Calculated properties

We ran r2SCAN on interstitial hydrogen in amorphous indium gallium oxide (In:Ga = 1:1) (+1 charge state, Ga–OH–In hydroxyl, d(Ga–O) = 1.95 Å, d(In–O) = 2.16 Å, d(H···O) = 1.79 Å to the next O) (remark: a learned potential made the glass; this method's wavenumbers just missed their lab check) and found that its calculated harmonic O-H stretch frequency is 3507 cm^-1, its O–H bond distance is 0.975 Å and its H Bader charge is 0.60 e.

We ran r2SCAN on a nearest-neighbor C_O–Ti_Ga pair in beta-gallium oxide (C2/m) (charge -1, at a 4-fold site of O and a 6-fold site of Ga, C1 symmetry, local vibrational mode: the only one) (remark: its lab check passed, but had no case like this) and found that its harmonic frequency is 930 cm^-1 and its harmonic vibrational wavenumber after ¹²C → ¹³C isotopic substitution of the defect's C is 899 cm^-1.